SiH adsorbed on Ru(0001) with an O precoverage of 11.8 nm⁻², simulation cell of 1.02 nm² in the surface plane by rev-vdW-DF2 -> nearest surface Ru distance from adsorbate Si 2.34 Å, d_Si–H of the adsorbed species 1.49 Å
SiH3F adsorbed on CsCl-type RuSi(110) with Ru/Si termination by rev-vdW-DF2 (remark: some starts fell apart, so it may be short-lived) -> nearest surface Ru distance from adsorbate Si 2.43 Å, nearest surface Ru distance from adsorbate H 1.68 Å, d_F–Si of the adsorbed species 1.62 Å, longest intra-adsorbate Si-H bond length 1.82 Å